DFT results

According to SCAN+rVV10, beta-lead dioxide in P4_2/mnm has a theoretical occupied-unoccupied gap of 0.000 eV.

At the rVV10 level, a neutral H interstitial in W2Mo2STe7 in P1 (24-atom cell) (remark: doubtful: it relaxed to a cell whose proportions differ from the given one's by over 8%) shows a theoretical occupied-unoccupied gap of 0.000 eV.

According to HSE06, a neutral As vacancy (8-fold site) in CsMg4As3 in P4/mmm (32-atom cell) has a theoretical occupied-unoccupied gap of 0.000 eV and a maximum spin magnetic moment on a single atom of 0.015 μB.

According to PBEsol, AlN7Sc4Y2 in R-3m has a theoretical occupied-unoccupied gap of 0.000 eV.

According to PBEsol, Cl substituting for Te (site 5 of 7) in MgCd5ZnTe7 in R3m (1 in 21) has a theoretical occupied-unoccupied gap of 0.000 eV.

According to optPBE-vdW, As2Ga7P3Sb2 in Cm has a theoretical occupied-unoccupied gap of 0.000 eV.

At the HISS level, a neutral V-on-La antisite in MgLa2VO6 in R-3 (30-atom cell) shows a theoretical occupied-unoccupied gap of 3.692 eV, a M_tot per cell of 5 μB and a maximum spin magnetic moment on a single atom of 1.740 μB.

According to HSE06, the point defect v_P^{×} (site 3 of 4) in Al7As2P4Sb in R3m (56-atom host supercell) has a theoretical occupied-unoccupied gap of 0.000 eV.